Q: What does r2SCAN meta-GGA give for monoclinic ordered Hf<sub>0.125</sub>Zr<sub>0.875</sub>N (space group C2/m, No. 12)?
A: The length of lattice vector a is 11.22 angstrom, the lattice constant b is 6.481 angstrom and the lattice constant c is 5.601 angstrom.

Task: estimate the bond-order (force field) result for hexagonal ordered Zn<sub>0.75</sub>Cd<sub>0.25</sub>Te (space group P6<sub>3</sub>mc, No. 186).
Answer: cell volume per atom 29.0 Å3/atom

Q: What does SevenNet-0 (machine-learned potential) give for a neutral S-on-Sn antisite (6-fold site) in Sn2SO3 (space group R-3m) (24-atom cell, from the pure elements)?
A: The defect formation enthalpy ΔH<sub>f</sub> is 3.92 eV.

Task: estimate the DFT-LDA result for the cubic NiH (110) surface (space group Fm-3m, No. 225) (9.1 Å thick layer).
Answer: electronic density of states near the Fermi level (within about 0.2 eV) 0.610 states/eV per atom

Q: What does DFT (PBEsol) give for Ga substituting for Si (GaSi) in tetragonal Mg<sub>2</sub>HfSiAs<sub>4</sub> (space group I-4, No. 82) (substituted fraction x = 1/4) (remark: doubtful)?
A: The net spin magnetization integrated over the cell is 0.393 μ_B and the maximum spin magnetic moment on a single atom is 0.030 μ_B.

Q: What does DFT (PBEsol) give for the (10-11) surface of 3R-CaSi2 (space group R-3m) (16.1 Å film)?
A: The electronic density of states near the Fermi level (within about 0.2 eV) is 0.361 states/eV per atom.

Q: What does PET-OMAD-S (machine-learned potential) give for the orthorhombic ordered W<sub>0.5</sub>Mo<sub>0.5</sub> (100) surface (space group Cmmm, No. 65) (6.3 Å thick layer)?
A: The surface energy per unit area is 3.90 J m-2.

Q: What does DFT (PBE) give for SrLi3 (space group Fm-3m) (remark: doubtful: it includes the strain energy of another functional's geometry)?
A: The ΔE<sub>f</sub> is 0.03 eV per atom.